Simulation summary

r2SCAN predicts that Gd2CI (space group P63/mmc) has a wavelength at the reflectance minimum of 670 nm and a dip reflectivity R_dip of 24 %.
r2SCAN gives Pd3Se2 (space group R32) an Im ε_inter at ħω = 3 eV of 6.4 and an Im ε_inter at ħω = 5 eV of 4.7.